{"formula": "Sr2RhAu", "sg": "P21/m", "xc": "r²SCAN", "states at the Fermi level per eV per atom of its element (Sr 4d)": 0.18, "states at the Fermi level per eV per atom of its element (Rh 4d)": 0.40, "states at the Fermi level per eV per atom of its element (Au 5d)": 0.046}
{"formula": "Ca6Ag2Ga", "sg": "Fmmm", "xc": "r²SCAN", "states at the Fermi level per eV per atom of its element (Ca 3d)": 0.47, "states at the Fermi level per eV per atom of its element (Ag 4d)": 0.028, "states at the Fermi level per eV per atom of its element (Ga 4s)": 0.026, "states at the Fermi level per eV per atom of its element (Ga 4p)": 0.57}
{"formula": "BaPd2In2", "sg": "P4/nmm", "xc": "r²SCAN", "states at the Fermi level per eV per atom of its element (Ba 5d)": 0.55, "states at the Fermi level per eV per atom of its element (Pd 4d)": 0.20, "states at the Fermi level per eV per atom of its element (In 5s)": 0.068, "states at the Fermi level per eV per atom of its element (In 5p)": 0.69}
{"formula": "YAu6Zn6", "sg": "Immm", "xc": "r²SCAN", "states at the Fermi level per eV per atom of its element (Y 4d)": 0.78, "states at the Fermi level per eV per atom of its element (Au 5d)": 0.065, "states at the Fermi level per eV per atom of its element (Zn 3d)": 0.007}
{"formula": "LaMg3Ag2", "sg": "C2/m", "xc": "r²SCAN", "states at the Fermi level per eV per atom of its element (La 5d)": 1.87, "states at the Fermi level per eV per atom of its element (La 4f)": 0.12, "states at the Fermi level per eV per atom of its element (Ag 4d)": 0.052}
{"formula": "Y4Fe2Ga5", "sg": "P2/m", "xc": "r²SCAN", "states at the Fermi level per eV per atom of its element (Y 4d)": 0.66, "states at the Fermi level per eV per atom of its element (Fe 3d)": 0.69, "states at the Fermi level per eV per atom of its element (Ga 4s)": 0.033, "states at the Fermi level per eV per atom of its element (Ga 4p)": 0.33}
{"formula": "Ba3Mg2In9", "sg": "Immm", "xc": "r²SCAN", "states at the Fermi level per eV per atom of its element (Ba 5d)": 0.55, "states at the Fermi level per eV per atom of its element (In 5s)": 0.086, "states at the Fermi level per eV per atom of its element (In 5p)": 0.34}
{"formula": "Pd3Zn3Al", "sg": "R-3m", "xc": "r²SCAN", "states at the Fermi level per eV per atom of its element (Pd 4d)": 0.14, "states at the Fermi level per eV per atom of its element (Zn 3d)": 0.005, "states at the Fermi level per eV per atom of its element (Al 3p)": 0.44}